First-principles data

At the DD-RSH-CAM level, interstitial Cl in zinc-blende ZnSe (F-43m) shows a nearest-neighbour Cl–Se distance, charge state +1 of 2.29 Å and a nearest-neighbour Cl–Zn distance, charge state -1 of 2.41 Å.